Computed values

Pb3STeSe [C2]; rSCAN (remark: doubtful: it includes the strain energy of another functional's geometry); E_mix (ref. Pb₃SSe₂ and Pb₃STe₂, both C2/m) 11.79 meV atom⁻¹